Simulation summary

LiBGeO4 (space group I-4), +2.4% biaxial strain in the (001) plane by SevenNet-0 (machine-learned potential) -> lowest zone-center optical phonon frequency (negative if imaginary) 215.6 cm^-1
rutile HfO2, +2.4% uniaxial strain along [100] by DFT (PBEsol) -> lowest zone-center optical phonon frequency (negative if imaginary) 96.74 cm^-1, mean electronic dielectric constant ε∞ 4.722 [observed: unstrained HfO2 (phase not stated): electronic permittivity 4 (refractive index squared)]
Ge3N4 (space group I-43d) by DFT (PBE) -> lowest zone-center optical phonon frequency (negative if imaginary) 143.4 cm^-1, mean electronic dielectric constant ε∞ 5.881
orthorhombic LiC (space group Immm), +4.5% biaxial strain in the (001) plane by MACE-MPA-0 (machine-learned potential) -> lowest zone-center optical phonon frequency (negative if imaginary) 255.2 cm^-1
hexagonal ordered Sn0.5Si0.5O2 (space group P63) by MACE-MPA-0 (machine-learned potential) -> lowest zone-center optical phonon frequency (negative if imaginary) -66.07 cm^-1
SnSb2Te4, free-standing 2D crystal, +0.8% biaxial strain in its plane by DFT (PBE) -> lowest zone-center optical phonon frequency (negative if imaginary) 29.91 cm^-1
cubic ordered Rb0.5K0.5Au (space group Fm-3m) by MACE-MPA-0 (machine-learned potential) -> lowest zone-center optical phonon frequency (negative if imaginary) 23.65 cm^-1
PbMgSeTe (space group P3m1) by PET-OMAD-S (machine-learned potential) -> lowest zone-center optical phonon frequency (negative if imaginary) 15.52 cm^-1
cubic K3Bi (space group Fm-3m) by DFT (PBEsol) -> lowest zone-center optical phonon frequency (negative if imaginary) 55.80 cm^-1
cubic MoHfSi (space group F-43m) by PET-OMat-S (machine-learned potential) -> lowest zone-center optical phonon frequency (negative if imaginary) 99.65 cm^-1
2H-CrSe2, +2% biaxial strain in the (0001) plane by r2SCAN+rVV10 -> lowest zone-center optical phonon frequency (negative if imaginary) 24.90 cm^-1
γ-MoC (space group P-6m2), +1.5% shear strain between [1-100] and [11-20] by DFT (PBE) -> lowest zone-center optical phonon frequency (negative if imaginary) 516.9 cm^-1
tetragonal VFeMn2O6 (space group P4/mmm) by MACE-MPA-0 (machine-learned potential) -> lowest zone-center optical phonon frequency (negative if imaginary) -287.4 cm^-1
ordered W0.5Mo0.5Te2, free-standing 2D crystal by Stillinger-Weber (force field) -> lowest zone-center optical phonon frequency (negative if imaginary) 87.83 cm^-1
hexagonal BiSnNi3 (space group P-6m2) by DFT-LDA -> lowest zone-center optical phonon frequency (negative if imaginary) 75.26 cm^-1
ScInN2 (space group Pmn21), +2.4% uniaxial strain along [001], other dimensions held by r2SCAN+D3(BJ) -> lowest zone-center optical phonon frequency (negative if imaginary) 97.62 cm^-1, mean electronic dielectric constant ε∞ 6.399, mean long-wavelength refractive index 2.530
MoWS2Se2, free-standing 2D crystal, +0.75% biaxial strain in its plane by DFT (PBEsol) -> lowest zone-center optical phonon frequency (negative if imaginary) 114.6 cm^-1
monoclinic Sc3InO6 (space group Cm) by MACE-MPA-0 (machine-learned potential) -> lowest zone-center optical phonon frequency (negative if imaginary) 65.58 cm^-1
trigonal InAl5N6 (space group P31m) by DFT (PBEsol) -> lowest zone-center optical phonon frequency (negative if imaginary) 168.2 cm^-1, mean electronic dielectric constant ε∞ 5.036, mean long-wavelength refractive index 2.244, refractive index difference ne − no 0.053
hexagonal Ga2CuInO4 (space group P-6m2) by DFT (PBE) -> lowest zone-center optical phonon frequency (negative if imaginary) 48.35 cm^-1
L12 Pd3Fe by EAM (force field) -> lowest zone-center optical phonon frequency (negative if imaginary) 134.7 cm^-1
AgAlCl2Br2 (space group Cm) by PET-OMAD-S+D3(BJ) (machine-learned potential) -> lowest zone-center optical phonon frequency (negative if imaginary) 54.13 cm^-1
alpha-PbF2, -0.5% biaxial strain in the (010) plane by DFT (PBEsol) -> lowest zone-center optical phonon frequency (negative if imaginary) 22.28 cm^-1, mean electronic dielectric constant ε∞ 3.720, mean long-wavelength refractive index 1.929 [observed: unstrained PbF2 (Pnma): refractive index 1.847 (at 589 nm, 9-coordinate polymorph); unstrained PbF2 (fluorite, Fm-3m): electronic permittivity 2.9 (approximate value)]
monoclinic Ga2In3ScN6 (space group Cm) by PET-OMat-S (machine-learned potential) -> lowest zone-center optical phonon frequency (negative if imaginary) 87.02 cm^-1